We ran HSE06 on C40 TaGe2 [P6422] and found that its heat of formation is -0.28 eV per atom.
We ran PBEsol on Ta3AlC [Cmcm] and found that its heat of formation is -0.48 eV per atom.
We ran GAM on ZrW$_{2}$MoSe$_{5}$S$_{3}$ [Pm] (remark: doubtful: it includes the strain energy of another functional's geometry) and found that its heat of formation is -0.30 eV per atom.
When Ti$_{4}$GaAlN$_{2}$ [P-6m2] is calculated with HSE06 (remark: doubtful: it includes the strain energy of another functional's geometry), the heat of formation is -1.29 eV per atom.
When Rb$_{2}$Cu$_{2}$ZrS$_{4}$ [C2/m] is calculated with HSE06, the heat of formation is -1.24 eV per atom.
We ran r²SCAN on AuIn$_{8}$ [I4/mmm] and found that its heat of formation is -0.01 eV per atom.
We ran r²SCAN on HgZnSSe [Cm] and found that its heat of formation is -0.53 eV per atom.
When Rb$_{2}$NaRhBr$_{6}$ [P-3m1] is calculated with r²SCAN, the heat of formation is -1.51 eV per atom.
We ran r²SCAN on Sb5Se5S2 [C2/m] (remark: doubtful: it includes the strain energy of another functional's geometry) and found that its heat of formation is -0.18 eV per atom.
When V$_{4}$WRu [Cmmm] is calculated with TM (remark: doubtful: it includes the strain energy of another functional's geometry), the heat of formation is -0.23 eV per atom.
When Rb$_{2}$K$_{2}$ZnP$_{2}$ [R3m] is calculated with WC (remark: doubtful: it includes the strain energy of another functional's geometry), the heat of formation is -0.38 eV per atom.
When AsNbO$_{4}$ [P-1] is calculated with rVV10, the heat of formation is -2.16 eV per atom.